Computed values

Formula; Symmetry; Functional; Bulk modulus [GPa]
Ba1 Lu3; P4/mmm; PET-MAD-S 1.6 (machine-learned potential); 30
TaWNi; Ima2; DFT-PBEsol; 272
Ba2 Sb1; Fm-3m; HISS+SOC; 26
Al1 As1 Ga2 In4 Sb6; Cm; DFT-PBEsol; 48
Ag1 Al1 Cu1 Pt1; Pmmm; SevenNet-l3i5 (machine-learned potential); 153
CdHg4Se2STe2; Cm; SevenNet-l3i5 (machine-learned potential); 39
Hf2 S3 Te3 W1; P3m1; rVV10; 35
Li2 P2 Pb1 Sr1; P-3m1; DFT-PBEsol; 50
In1 Lu1 N4 Sc2; I4/mmm; DFT-PBEsol; 195
Ge5 P8 Si1; Cc; PET-MAD-S 1.6 (machine-learned potential); 48
SrP2O6; P-31m; PET-MAD-S 1.6 (machine-learned potential); 154
Li2GaAlO4; I-4; DFT (LDA); 106